| formula | system | theory | remark | O 1s XPS binding energy referred to the vacuum level of the surface before adsorption and calibrated to a single measured peak [eV] | oxygen 1s core-electron binding energy shift (ΔCEBE) from the same level in the substrate [eV] |
|---|---|---|---|---|---|
| hydroxyl-terminated α-Al2O3(0001) at a bridging OH coverage of 15.3 nm⁻² | surface O atom (bonded to H and 2 Al, and to Hf of the adsorbate; donating 2 H bonds to O; 0.1 Å above the adsorbate-free surface's top heavy atom; one of 2 alike) beside the adsorbed product of the step O-H* + Hf(NEtMe)4 → O-Hf(NEtMe)3* + HNEtMe, surface concentration Γ = 0.73 nm⁻² | PBEsol ΔSCF on r²SCAN+rVV10 geometries | its lab check passed, but had no case like this; the product may have lower forms | 535.61 | 1.27 |
| α-cristobalite SiO2(101) with 4.9 Q³ silanols/nm² | surface O atom (bonded to Si, and to Si of the adsorbate; 0.3 Å below the adsorbate-free surface's top heavy atom) beside the adsorbed product of the step O-SiMe3* + O3 → O-SiMe2(OOOMe)* (earlier: SiMe3(NMe2) binds at O-H and loses NMe2 as HNMe2), surface concentration Γ = 0.61 nm⁻² | PBEsol ΔSCF on r²SCAN+rVV10 geometries | its lab check passed, but had no case like this; the product may have lower forms | 537.84 | -0.10 |